DFT results

Task: estimate the r2SCAN result for monoclinic palladium telluride Pd₅Te₇ (C2/m).
Answer: states at Fermi level with spin-orbit coupling 0.51 per eV per atom

Task: estimate the r2SCAN result for FePt2Al4 (R-3m).
Answer: states at Fermi level with spin-orbit coupling 0.23 per eV per atom and cohesive energy with spin-orbit coupling 5.02 eV/atom

Task: estimate the r2SCAN+rVV10 result for tetragonal strontium copper antimonide SrCuSb₂ (P4/nmm).
Answer: states at Fermi level with spin-orbit coupling 0.47 per eV per atom

Task: estimate the r2SCAN+rVV10 result for monoclinic Pu₄AsBr₅ (C2/m).
Answer: states at Fermi level with spin-orbit coupling 1.14 per eV per atom

Q: What does r2SCAN give for cubic intermetallic Ag₂AuIn (F-43m)?
A: The states at Fermi level with spin-orbit coupling is 0.26 per eV per atom.

Q: What does r2SCAN give for hexagonal intermetallic Y₃Mg₂Pt₃ (P6₃/mcm)?
A: The states at Fermi level with spin-orbit coupling is 0.67 per eV per atom and the cohesive energy with spin-orbit coupling is 4.93 eV/atom.

Q: What does r2SCAN+rVV10 give for Pt3Bi4Te2 (P31m)?
A: The states at Fermi level with spin-orbit coupling is 0.35 per eV per atom.

Q: What does r2SCAN+rVV10 give for hexagonal niobium vanadium telluride Nb₃VTe₈ (P-6m2)?
A: The states at Fermi level with spin-orbit coupling is 0.49 per eV per atom.

Task: estimate the r2SCAN result for YTh3P4 (Pm-3m).
Answer: states at Fermi level with spin-orbit coupling 0.45 per eV per atom

Task: estimate the r2SCAN+rVV10 result for monoclinic thallium protactinium plutonium selenide Tl₂PaPuSe₄ (P2/m).
Answer: states at Fermi level with spin-orbit coupling 0.39 per eV per atom

Q: What does r2SCAN give for orthorhombic intermetallic La₂Pt₄Ga₃ (Cmce)?
A: The states at Fermi level with spin-orbit coupling is 0.48 per eV per atom.

Task: estimate the r2SCAN result for hexagonal intermetallic ScHfAl (P6₃/mmc).
Answer: states at Fermi level with spin-orbit coupling 0.90 per eV per atom and cohesive energy with spin-orbit coupling 4.84 eV/atom

Task: estimate the r2SCAN+rVV10 result for monoclinic barium tin antimonide Ba₃Sn₂Sb₂ (C2/m).
Answer: states at Fermi level with spin-orbit coupling 0.006 per eV per atom

Q: What does r2SCAN give for La2MgIr4As3 (P-4m2)?
A: The states at Fermi level with spin-orbit coupling is 0.34 per eV per atom.

Q: What does r2SCAN give for monoclinic magnesium platinum silicide Mg₃Pt₂Si₄ (C2/m)?
A: The states at Fermi level with spin-orbit coupling is 0.28 per eV per atom and the cohesive energy with spin-orbit coupling is 4.24 eV/atom.

Task: estimate the r2SCAN result for orthorhombic palladium antimonide Pd₃Sb (Pmmn).
Answer: states at Fermi level with spin-orbit coupling 0.51 per eV per atom